Compound, Space group, System, Method, Remark, E_surf [J m⁻²]
CuInSn, P42/mmc, "(101) surface, 10.9 Å film", MACE-MPA-0 (machine-learned potential), -, 0.5
orthorhombic Mg5Rh6Sn (0 1 0) surface, #65, 19.7 Å film, rev-vdW-DF2, doubtful: it includes the strain energy of another functional's geometry, 1.7
tetragonal BaIrRhB2 (1 0 0) surface, #119, 5.8 Å film, HSE12s, doubtful: it includes the strain energy of another functional's geometry, 1.7
cubic YAuAgIn (1 1 0) surface, #216, 7.3 Å film, r2SCAN+rVV10, -, 1.3
orthorhombic Sc2InN (0 0 1) surface, #63, 4.5 Å film, DFT-HSE06, doubtful: it includes the strain energy of another functional's geometry, 1.1
monoclinic Cs4IrO4 (0 1 0) surface, #12, 10.0 Å film, SevenNet-0 (machine-learned potential), -, 0.4
orthorhombic MgCoAs (0 1 0) surface, #62, 7.9 Å film, DFT-r2SCAN, -, 1.2
tetragonal HfZrSn2S8 (1 0 0) surface, #119, 8.3 Å film, DFT-PBEsol, -, 0.3
orthorhombic K2VCl3F (0 1 0) surface, #71, 12.2 Å film, DFT-r2SCAN, not the ground state, 0.3
tetragonal Ba4SrZn5 (1 0 1) surface, #123, 11.6 Å film, r2SCAN+SOC, doubtful: it includes the strain energy of another functional's geometry, 0.6
rhombohedral FeRh4Si2 (10-11) surface, #166, 3.5 Å film, vdW-DF-C09, doubtful: it includes the strain energy of another functional's geometry, 2.6
Mn2B, Fddd, "(010) surface, 3.5 Å film", PET-OMat-S (machine-learned potential), -, 3.0
orthorhombic BaAg2GeS4 (1 0 0) surface, #23, 10.0 Å film, PBEsol+D3(BJ), doubtful: it includes the strain energy of another functional's geometry, 0.7
tetragonal Ba4AsP (1 0 1) surface, #123, 8.8 Å film, WC, doubtful: it includes the strain energy of another functional's geometry, 0.4
Sc4TiO4Se4, C2/m, "(100) surface, 13.1 Å film", SevenNet-0 (machine-learned potential), -, 0.6
tetragonal AuAl (1 1 0) surface, #129, 10.0 Å film, DFT-HSE06, doubtful: it includes the strain energy of another functional's geometry, 0.5
cubic CoPt3 (1 1 1) surface, #221, 6.6 Å film, DFT-r2SCAN, doubtful, 1.8
tetragonal YMnPdSi2 (1 0 0) surface, #119, 6.0 Å film, DFT-r2SCAN, -, 1.4
orthorhombic In2SeS (1 1 0) surface, #31, 7.6 Å film, DFT-r2SCAN, doubtful: a label or description may not fit the structure that was computed, 0.4
tetragonal Mo4Cr3 (1 0 0) surface, #139, 4.5 Å film, DFT-r2SCAN, -, 3.4
monoclinic PdNi2Sn4 (0 0 1) surface, #12, 5.1 Å film, DFT-PBEsol, -, 1.1
Hf2TiNbN4, R3m, "(11-20) surface, 6.2 Å film", MACE-MPA-0 (machine-learned potential), -, 2.3
monoclinic InSn3Bi (1 0 0) surface, #11, 7.7 Å film, HSE12s+SOC, doubtful: it includes the strain energy of another functional's geometry, 0.3
monoclinic V3Co7 (1 0 0) surface, #12, 12.4 Å film, r2SCAN+rVV10, doubtful, 2.6
Cs2PtH4, P42/mnm, "(100) surface, 6.1 Å film", DFT-r2SCAN, -, 0.2
orthorhombic BaSrGe2 (0 1 0) surface, #26, 6.3 Å film, DFT-HSE06, doubtful: it includes the strain energy of another functional's geometry, 0.6
tetragonal BeOsSi (1 1 0) surface, #107, 10.5 Å film, TPSS, doubtful: it includes the strain energy of another functional's geometry, 2.4
trigonal NiAgCu4 (10-10) surface, #164, 4.5 Å film, DFT-PBEsol, -, 1.7
trigonal UCu2As2 (11-20) surface, #164, 4.0 Å film, DFT-HSE06, doubtful: it includes the strain energy of another functional's geometry, 0.8
trigonal Ni2AgIn (10-10) surface, #164, 5.8 Å film, DFT-r2SCAN, -, 1.4
tetragonal CaScSe2 (1 1 0) surface, #123, 14.0 Å film, DFT-PBEsol, -, 0.4
hexagonal CaCuAs (10-10) surface, #189, 5.8 Å film, MACE-MPA-0 (machine-learned potential), -, 0.9